First-principles data

PBE run on NaLaHf2Se6 in Amm2, No. 38 finished: crystallographic density Dx = 5.750 g/cm³, mean nearest-neighbour (NN) spacing = 2.680 Å, a = 10.41 Å, b-axis lattice constant = 7.241 Å, c lattice constant = 7.605 Å, mean distance between the selenium site and the 2 closest atoms = 2.630 Å
PBEsol run on Co6TaGeSi in P-6, No. 174 finished: crystallographic density Dx = 10.25 g/cm³, mean nearest-neighbour (NN) spacing = 2.379 Å, a = 6.706 Å, c lattice constant = 2.643 Å, mean distance between the Co site and its first-shell neighbors = 2.529 Å
PBE run on Pb2SnTiO6 in Fm-3m, No. 225 finished: crystallographic density Dx = 8.478 g/cm³, mean nearest-neighbour (NN) spacing = 2.162 Å, a = 8.095 Å, shortest interatomic distance involving Pb = 2.862 Å
rev-vdW-DF2 run on ordered CdTe0.5Se0.5 in P4/mmm, No. 123 finished: crystallographic density Dx = 6.964 g/cm³, mean nearest-neighbour (NN) spacing = 2.946 Å, a = 4.167 Å, c lattice constant = 5.925 Å, mean distance between the cadmium site and the 6 closest atoms = 2.952 Å
PBE run on SbB5P6 in Cm finished: crystallographic density Dx = 3.506 g/cm³, mean nearest-neighbour (NN) spacing = 1.995 Å, a = 20.73 Å, b-axis lattice constant = 3.196 Å, c lattice constant = 5.306 Å, cell angle beta (conventional cell) = 103.0 °
PBEsol run on ordered Hf0.5Ti0.5SSe in C2, No. 5 finished: crystallographic density Dx = 4.524 g/cm³, mean nearest-neighbour (NN) spacing = 2.321 Å, a = 7.950 Å, b-axis lattice constant = 10.36 Å, c lattice constant = 5.621 Å, cell angle beta (conventional cell) = 134.7 °
r2SCAN run on MgHgZn2S4 in P3m1, P3m1 order with 30% unlike pairs finished: crystallographic density Dx = 4.598 g/cm³, mean nearest-neighbour (NN) spacing = 2.381 Å, a = 3.939 Å, c lattice constant = 26.01 Å
PBE run on InGa2Al3Sb6 in P31m, No. 157 finished: crystallographic density Dx = 4.745 g/cm³, mean nearest-neighbour (NN) spacing = 2.705 Å, a = 7.682 Å, c lattice constant = 7.297 Å, mean distance between the antimony site and the 4 closest atoms = 2.724 Å
PBEsol run on MgCoO2 in P3m1, No. 156 (remark: not the ground state) finished: crystallographic density Dx = 4.149 g/cm³, mean nearest-neighbour (NN) spacing = 1.952 Å, a = 3.234 Å, c lattice constant = 5.092 Å, mean distance between the cobalt site and the 4 closest atoms = 1.959 Å
PBE run on SnO2 in Fd-3m, No. 227 finished: crystallographic density Dx = 2.837 g/cm³, mean nearest-neighbour (NN) spacing = 1.927 Å, a = 8.903 Å, mean distance between the tin site and the 4 closest atoms = 1.927 Å [experiment: SnO2 (P42/mnm): density = 7 g/cm³ (288 to 298 K)]
PBE run on TiNb4C2N3 in R-3m finished: crystallographic density Dx = 7.480 g/cm³, mean nearest-neighbour (NN) spacing = 2.199 Å, a = 3.119 Å, c lattice constant = 38.38 Å, mean distance between the titanium site and the 6 closest atoms = 2.193 Å
PBEsol run on MgZn2O3 in Imm2, No. 44 finished: crystallographic density Dx = 4.744 g/cm³, mean nearest-neighbour (NN) spacing = 1.969 Å, a = 3.239 Å, b-axis lattice constant = 9.676 Å, c lattice constant = 4.536 Å, shortest interatomic distance involving Zn = 1.975 Å
PBE run on GaN in P63/mmc, No. 194 finished: crystallographic density Dx = 6.952 g/cm³, mean nearest-neighbour (NN) spacing = 2.155 Å, a = 3.009 Å, c lattice constant = 5.101 Å, shortest interatomic distance involving Ga = 2.155 Å [experiment: GaN (zincblende, wurtzite): density = 6.1 g/cm³ (300 K)]
PBE+D3(BJ) run on ordered Mo0.5W0.5SSe in P3m1, No. 156 finished: crystallographic density Dx = 7.513 g/cm³, mean nearest-neighbour (NN) spacing = 2.448 Å, a = 3.214 Å, c lattice constant = 12.40 Å, mean distance between the tungsten site and the 6 closest atoms = 2.472 Å
PBE run on K2HfCl6 in Fm-3m, No. 225 finished: crystallographic density Dx = 2.917 g/cm³, mean nearest-neighbour (NN) spacing = 2.714 Å, a = 10.22 Å, mean distance between the potassium site and the 12 closest atoms = 3.616 Å [experiment: a = 10.036 Å (K2PtCl6 type)]
PBE run on Pb3ZnS2Te2 in P4/mmm, No. 123 finished: crystallographic density Dx = 7.152 g/cm³, mean nearest-neighbour (NN) spacing = 3.033 Å, a = 4.289 Å, c lattice constant = 12.70 Å, mean distance between the zinc site and the 4 closest atoms = 3.033 Å
PBE run on CsCuCl3 in Pm-3m, No. 221 finished: crystallographic density Dx = 4.070 g/cm³, mean nearest-neighbour (NN) spacing = 2.696 Å, a = 4.980 Å, mean distance between the copper site and the 6 closest atoms = 2.490 Å
PBE run on Ta2O5 in Pbam, No. 55 finished: crystallographic density Dx = 5.880 g/cm³, mean nearest-neighbour (NN) spacing = 1.874 Å, a = 5.754 Å, b-axis lattice constant = 12.03 Å, c lattice constant = 3.605 Å, shortest interatomic distance involving Ta = 1.829 Å [experiment: Ta2O5 (orthorhombic): density = 8 g/cm³]
rev-vdW-DF2 run on ordered In2Se0.5S0.5 in P3m1, No. 156 finished: crystallographic density Dx = 5.968 g/cm³, mean nearest-neighbour (NN) spacing = 2.878 Å, a = 3.990 Å, c lattice constant = 23.02 Å, mean distance between the In site and its first-shell neighbors = 3.037 Å
r2SCAN run on CuGaS2 in Pmm2 finished: crystallographic density Dx = 4.415 g/cm³, mean nearest-neighbour (NN) spacing = 2.288 Å [experiment: CuGaS2 (I-42d): density = 4.45 g/cm³ (single crystal)]
PBE run on Sc2YN3 in C2/m, No. 12 finished: crystallographic density Dx = 4.832 g/cm³, mean nearest-neighbour (NN) spacing = 2.278 Å, a = 17.10 Å, b-axis lattice constant = 3.294 Å, c lattice constant = 5.719 Å, cell angle beta (conventional cell) = 109.5 °
PBEsol run on Ni2InSn in P4mm, No. 99, at 4 GPa finished: crystallographic density Dx = 9.390 g/cm³, mean nearest-neighbour (NN) spacing = 2.502 Å, mean distance between the tin site and the 6 closest atoms = 2.613 Å
rev-vdW-DF2 run on AlBAs2 in Pmma finished: crystallographic density Dx = 3.610 g/cm³, mean nearest-neighbour (NN) spacing = 2.068 Å, a = 7.103 Å, b-axis lattice constant = 3.655 Å, c lattice constant = 6.649 Å, mean distance between the As site and its first-shell neighbors = 2.016 Å
PBE run on CuZnO2 in P-4m2 finished: crystallographic density Dx = 5.517 g/cm³, mean nearest-neighbour (NN) spacing = 1.989 Å, a = 3.208 Å, c lattice constant = 4.708 Å, mean distance between the copper site and the 4 closest atoms = 1.990 Å